Simulation summary

Ni6Ge2Si (space group P-6) by PBEsol => N(E) within ~0.2 eV of EF 0.410 states/eV per atom
Mo2S3Te (space group Pmn21) by PBE+D3(BJ) => ΔEf -0.8 eV atom⁻¹
W3GeSi5 (space group Cm) by PET-OMat-S (machine-learned potential) => frequency of the lowest Γ-point optical mode (negative values denote imaginary frequencies) 114.3 1/cm
InBAsSb (space group Pmm2), -1% isotropic strain within the (001) plane by PBEsol => d_max from B to its first coordination shell 2.055 angstrom, relative change in the (001) interplanar spacing 1.094 %
PtNiGeSi (space group Pm) by PBE => volume per atom 15 A^3/atom
NbN (space group P63mc), at a pressure of 3 GPa by PBE => N(E) within ~0.2 eV of EF 0.299 states/eV per atom, avg. Fermi velocity vF 3.319 10⁵ m/s
Mn3IrP (space group P-4m2) by r2SCAN => total magnetic moment per atom 0.0 Bohr magnetons per atom
ScV2N2Br (space group P-6m2) by optB88-vdW => volume per atom 13 A^3/atom
CuScF4 (space group Cmmm), at 1 GPa by PET-OMat-S (machine-learned potential) => volume per atom 14 A^3/atom
Fe2CoPtNi4 (space group Pmmm) by SCAN => total magnetic moment per atom 1.4 Bohr magnetons per atom
PdNi (space group P4/nmm) by PBE => avg. Fermi velocity vF 2.660 10⁵ m/s, spin polarisation of the electronic states near the Fermi level -64.15 %, largest atomic spin magnetic moment 0.757 Bohr magnetons, isotropically averaged Drude plasma energy 5.722 eV, ħω_p,ab 5.958 eV, free-carrier plasma energy in the c direction 5.216 eV
Ni3Au3Sn2 (space group Pm) by PBEsol => mean distance between the gold site and the 12 closest atoms 2.869 angstrom